DFT-PBEsol predicts that monoclinic Au$_{2}$InSb (space group Pm) (remark: doubtful: the cell and its end members may not have kept one structure) has a ΔH$_{mix}$ relative to AuSb (P21/m) and AuIn (P21/m) of 12.33 meV atom⁻¹.